1. strontium tungsten phosphide Sr3WP4 (space group Pnma): DFT (r2SCAN) crystal density 4.53 g/cm3, ΔE vs. competing phases 24 meV atom⁻¹, cohesive energy 4.38 eV atom⁻¹
2. hafnium titanium chromium germanide HfTiCr2Ge2 (space group P-62m): DFT (r2SCAN) crystal density 8.37 g/cm3, ΔE vs. competing phases 40 meV atom⁻¹, cohesive energy 4.75 eV atom⁻¹, D(EF) 0.44 per eV per atom